Computed values

## orthorhombic MoGeSi (space group #62), (1 0 2) slab
DFT (r2SCAN) results
vacuum work function: 4.5 eV